Computed values

Calculations on a neutral vacancy on the lead sublattice (V$_{Pb}$) in A15 Nb$_3$Pb (32-atom cell, Pb-rich) with LDA (remark: doubtful: it includes the strain energy of another functional's geometry) yield an energy of formation of 4.11 eV.
With GGA-PBE, we obtain for a (110) thin film of PbBi (about 12 Å thick ({100} on the underlying cubic axes), with Zn for the outermost Pb) an E$_{vac}$ − E$_F$ of 4.15 eV.